DFT results

the gas-phase dissociative ionization e⁻ + Mo(PH3) → Mo⁺ + PH3 + 2 e⁻ | PBE0-D3(BJ)//ωB97X-D3(BJ) (remark: not checked against measurements; a species has a lower, rearranged form) | thermochemical threshold energy at 0 K 7.42 eV
SiClI adsorbed on C49 TiSi2(021) with Si termination (a < c < b setting) | rev-vdW-DF2 | shortest bond from adsorbate Si to surface Si 2.39 Å | Cl-Si bond length within the adsorbate 2.10 Å | Si-I bond length within the adsorbate 2.52 Å
gaseous [B(vinyl)Cl2]2 | PBE0-D3(BJ) | dipole moment 0.18 D | HOMO energy -8.49 eV | calculated HOMO-LUMO gap 6.14 eV | zero-point energy 261.6 kJ/mol | standard entropy at 298 K 492 J/(mol K) | harmonic wavenumber of the strongest infrared band 926 cm-1
formation of surface-bound AlCl2 and acac fragments from Al(acac)Cl2 adsorbed on the Al/Ni-terminated (110) facet of NiAl, acac: acetylacetonate | optB88-vdW//rev-vdW-DF2 (remark: this method puts whole depositions too far uphill) | reaction energy (each species adsorbed separately) 0.55 eV
polar o-HfO2 with 6.25% of the cations replaced by Gd and 1.56% of the O sites left vacant as compensation, (001) film at +2% biaxial strain, one quasi-random Hf30Gd2O63 cell, single domain, axis 1 the long one and 3 along the polarization as counted from fluorite | r2SCAN+rVV10 (remark: not checked against measurements) | elastic constant C11 255 GPa | elastic constant C22 364 GPa | elastic constant C33 350 GPa | elastic constant C23 108 GPa | elastic constant C13 72 GPa | elastic constant C12 80 GPa
hafnium vacancy defect in the amorphous phase of Hf41Si11N48, mean over sites | PBEsol on r2SCAN geometries (remark: not checked against measurements; a learned potential made the glass; sites were chosen for an easy hop of the host's atom) | barrier for a neighbouring Hf atom to hop in 1.77 eV
aqueous-phase reaction of HF2⁻ with the hydrogen-terminated Si10 cage that cleaves the SiH(OH)-Si bond at an edge site representing the (100) surface, 3 further explicit waters, etchant at 1 mol/L, associative path | ωB97M-V/C-PCM//B3LYP-D4 (remark: this method missed its lab check; the change with temperature is unreliable; the vibrations don't confirm a saddle) | log10 of the Eyring rate per bond in s⁻¹ (80 °C, 1 mol/L of etchant) 3.3
amorphous HfO2 with 6.7 OH per nm², reaction O-H* + SiMe2(NMe2)2 → O-SiMe2(NMe2)* + HNMe2 (SiMe2(NMe2)2 = bis(dimethylamino)dimethylsilane), 1.19 nm² cell | HSE06-D3(BJ)//r2SCAN+rVV10 (remark: not checked against measurements; one patch of a glass that a learned potential made; other bonds change too) | reaction energy (from the separated reactants to the separated products) -0.82 eV | desorption energy of the gaseous product 0.60 eV
clean W(110), reaction Hf(OiPr)4 → Hf(OiPr)3* + OiPr* (Hf(OiPr)4 = tetraisopropoxohafnium) at a full inhibitor layer of (dimethylamino)trimethylsilane (bound by SiMe3(NMe2) → SiC5H14N* + ½ H2; 2.0 per nm²), 1.48 nm² cell, gas at 10 Pa | transition-state theory on optB88-vdW//r2SCAN+rVV10 (remark: not checked against measurements; a product has no bond to the surface, and might desorb; the inhibitors move aside, over an unknown barrier; the product can fall back, so it assumes a further step that takes 1 s; with estimated vibrations) | log10 of the net rate per site in s⁻¹, ignoring competing reactions (150 °C) -28.7 | log10 of the net rate per site in s⁻¹, ignoring competing reactions (250 °C) -26.3 | log10 of the net rate per site in s⁻¹, ignoring competing reactions (350 °C) -25.1
t-phase ZrO2 (P42/nmc) with 6.25% Sr (cation-site basis) and 3.12% compensating O vacancies (O-site basis), stress-free, one quasi-random Zr30Sr2O62 cell | r2SCAN+rVV10 | volume per cation site 33.92 Å³
the first transition state in the aqueous cleavage of the Ge-O bond of Ge(OH)3-OGe(OH)3 (a cluster model of GeO2) by HF with H3O⁺, 3 further explicit waters, etchant at 1 mol/L, its parts already together, associative path; at this point: Ge-F forms | ωB97M-V/SMD//B3LYP-D4 | Ge-O Wiberg bond order (bond to the leaving group) 0.73 | intrinsic atomic orbital charge on the central Ge 1.78 e | intrinsic atomic orbital charge on the leaving O -0.92 e | Ge-F Wiberg bond order (forming bond) 0.13
a-InGaZnO4 at a low density of 4.75 g/cm³, O atom (bonded to 2 In and 1 Ga; to 2 In and 2 Ga without the defect; 2.66 Å from the defect) at an O vacancy holding two H (charge +2; as one H on metal and a hydroxyl; the missing O was bonded to 1 In, 1 Ga and 1 Zn; nearest metals Ga at 1.8 Å, In at 2.1 Å, Zn at 2.6 Å, Ga at 3.1 Å and Zn at 3.8 Å) | HSE06 on r2SCAN geometries (remark: such values missed their lab check; a learned potential made the glass) | quadrupole coupling C_Q of ¹⁷O 5.15 MHz
gaseous AlBr3(CO), name: tribromo(carbonyl)aluminium | ωB97M-V//ωB97X-D3(BJ) | C 2p share of the extra electron's orbital in the relaxed anion 54 % | O 2p share of the extra electron's orbital in the relaxed anion 27 % | Br 4p share of the extra electron's orbital in the relaxed anion 7 % | share of the extra electron's orbital in the relaxed anion that lies outside the free atoms' occupied shells 6 % | root-mean-square radius of the extra electron's orbital in the relaxed anion 1.7 Å
amorphous In-Ga-Zn oxide (In:Ga:Zn = 1:3:2), O atom (bonded to 2 In, 1 Ga and 1 Zn; 3.92 Å from the defect) at an O vacancy (charge 0; the missing O was bonded to 1 In and 2 Ga; nearest metals Ga at 1.5 Å, Ga at 1.6 Å, In at 2.7 Å, Zn at 3.3 Å and In at 3.5 Å) | r²SCAN (remark: not checked against measurements; a learned potential made the glass; with the core hole its sign may differ) | initial-state O 1s binding-energy shift (relative to its element's mean in the defect-free film) 0.48 eV | initial-state O 1s binding-energy shift (relative to the same atom without the defect) 0.01 eV
amorphous Ga-Zn-O with Ga:Zn = 2:1, Zn atom (bonded to 4 O; 2.09 Å from the defect) at an O vacancy holding one H (charge +1; as H on metal; the missing O was bonded to 2 Ga and 2 Zn; nearest metals Ga at 1.8 Å, Zn at 2.1 Å, Ga at 2.4 Å, Zn at 2.6 Å and Ga at 3.4 Å) | r²SCAN (remark: such values missed their lab check; a learned potential made the glass; the sign means little, as η is near 1) | quadrupole coupling C_Q of ⁶⁷Zn 29.0 MHz | field-gradient asymmetry η 1
gaseous GaCpMe2⁺, doublet, cation of: (cyclopentadienyl)dimethylgallium | ωB97X-D3(BJ) | shortest Ga-C distance (center to ligand) 1.931 Å | longest Ga-C distance (center to ligand) 3.568 Å | C-Ga-C angle 145 degrees | smallest C-Ga-Cp angle 88 degrees | largest C-Ga-Cp angle 127 degrees
H-passivated Si(111) (one H per top-layer Si) after substitution of Br for H at 5.2 nm⁻², recoil ejection of Br from the surface, kick along the outward normal to the Br atom, which has 1 Br-Si bond to the surface and is outermost, 1.15 nm² cell at 0 K, one trajectory after a recoil of 4.904 eV | r2SCAN molecular dynamics | rise of the Br (at 16.19 fs) 0.54 Å | rise of the Br (at 33.79 fs) 1.04 Å | rise of the Br (at 53.59 fs) 1.51 Å | rise of the Br (at 82.19 fs) 2.03 Å | rise of the Br (at 115.19 fs) 2.51 Å
Si–O hydrolysis (cluster: Si(OH)3-OSi(OH)F2, model for: SiO2, reagent and solvent: water), 3 further explicit waters, in pure water, associative path | LC-ωPBE-D3(BJ)/SMD//B3LYP-D4 (remark: this method missed its lab check) | Gibbs energy of the reactant complex relative to the separated reactants (25 °C) -0.1 kJ/mol | Gibbs energy of the intermediate relative to the separated reactants (adduct, 25 °C) 67.7 kJ/mol | Gibbs energy of the product complex relative to the separated reactants (25 °C) 12.5 kJ/mol
TS3 (aqueous Si–O cleavage by HF2⁻, Si(OH)2F-OSi(OH)3 cluster model of SiO2), 3 further explicit waters, etchant at 1 mol/L, associative path; at this point: Si-O breaks | B3LYP-D4/C-PCM | Si-O distance (bond to the leaving group) 2.271 Å | magnitude of the imaginary frequency 99 cm-1
bare monoclinic ZrO2(-111), reaction Zr* + NbCl5(g) → [1 Nb in Zr's place, with 1 Cl adsorbed]* + ZrCl4(g) at a top Zr atom (originally bonded to 6 O), 1.33 nm² cell | ωB97M-V//r2SCAN+rVV10 (remark: not checked against measurements) | reaction energy of the conversion -1.35 eV
Y atom inserted into amorphous Ti37Al27C36, relaxed from the largest voids, mean over sites | RPBE on r2SCAN geometries (remark: not checked against measurements; a learned potential made the glass) | solution energy (against bulk Y) -0.08 eV
α-cristobalite SiO2(101) with 4.9 single silanols per nm², after adsorbing 4.9 HF per nm², 1.63 nm² cell | r2SCAN+rVV10 (remark: from a provisional projection) | mean F-Si ICOHP (added F bonded to 1 Si) -9.08 eV | mean F-Si bond order ICOBI (added F bonded to 1 Si) 0.67
Rh_5 on clean Ti-terminated TiN(111), lowest form found, unreacted with the surface | r2SCAN+rVV10 (remark: this method missed its lab check; a larger cell may hold a lower, longer shape; the program warned about an electronic state; the slab's magnetism may be an artefact) | binding energy per atom against isolated adatoms (positive if bound) 0.24 eV | energy to detach one atom as an isolated adatom 0.34 eV
B2 Lu1 Ru3 [P6/mmm] | RPBE (remark: not checked against measurements; the phonons aren't converged; the lattice has imaginary phonons at 295 K in one or more functionals) | product ρλ of resistivity and mean free path (constant mean free path, along a) 13.9 ×10⁻¹⁶ Ω m² | product ρλ of resistivity and mean free path (constant mean free path, along c) 8.57 ×10⁻¹⁶ Ω m² | product ρλ of resistivity and mean free path (constant mean free path, averaged over directions) 11.5 ×10⁻¹⁶ Ω m²
Ag(111) substrate with a pseudomorphic Ru coating, 2 monolayers | r2SCAN+rVV10 | work function 4.65 eV | shortest distance from the first layer to substrate Ag 2.86 Å | Bader charge per atom of the first layer 0.06 e | magnitude of the top layer's Hirshfeld spin moment per atom 0.00 μB | top layer's d-band centre relative to the Fermi level -1.59 eV
gas-phase reaction V(NtBu)(NMe2)3 → V(NtBu)(NMe2)2 + NMe2 | ωB97M(2)//PBE0-D3(BJ) (remark: not checked against measurements; far from the other functionals) | bond dissociation enthalpy at 298 K 322.4 kJ/mol
aqueous-phase [Fe(NH3)2(OH)(H2O)2]+, trigonal bipyramidal, quintet | B3LYP-D4/C-PCM with no outer waters | O-H bond length of the most positive H 0.971 Å | zero-point energy 355.5 kJ/mol | coordination number of Fe 5
cubic boron arsenide [F-43m], Fe replacing B, neutral, 1 unpaired electron | r²SCAN (remark: rough, as its spin state depends on the k-points) | distance from Fe to As (the 4 nearest As) 2.21 Å | stretching force constant between Fe and As (the 4 nearest As) 12.7 eV/Å²
gaseous PCl2(OSiMe3) | PBE0-D3(BJ) | P-Cl distance (centre to ligand) 2.085 Å | P-O distance (centre to ligand) 1.573 Å | intrinsic atomic orbital charge on the central P 0.95 e | Bader charge on the central P 1.88 e
clean Ru(0001), band of the antisymmetric C-H stretch of CH3 bonded to N (the lower in wavenumber of 2 such; 4 modes per cell) at the reacting site after the step Hf(NMe2)4 → Hf(NMe2)3* + NMe2*, 1.0 nm² cell | rev-vdW-DF2 (remark: not checked against measurements; the product may have lower forms) | infrared intensity (per cell, field normal to the surface) 20 km/mol
Rh [Fm-3m], solute Ni on the (111) surface, unreconstructed, with the B step (close-packed, with a triangular microfacet), on the vicinal (332) surface with terraces 12.3 Å wide, one Ni per 8.0 Å of step, relative to Ni in place of a top-layer Rh atom in the terrace's middle | LDA on rescaled PBEsol geometries (remark: not checked against measurements) | site energy (in place of a step-edge Rh atom) -0.18 eV | site energy (in place of a top-layer Rh atom at the step's foot) 0.17 eV | site energy (attached to the step as an adatom, with the extra Rh atom at the bulk's energy) 0.22 eV | site energy (as an adatom on the terrace, with the extra Rh atom at the bulk's energy) 1.12 eV
first intermediate in the aqueous cleavage of the Si-O bond of SiF3-OH by water, 3 further explicit waters, in pure water, associative path; at this point: adduct | ωB97M-V/SMD//B3LYP-D4 | Si-O Wiberg bond order (bond to the leaving group) 0.73 | intrinsic atomic orbital charge on the central Si 2.03 e | intrinsic atomic orbital charge on the leaving O -0.92 e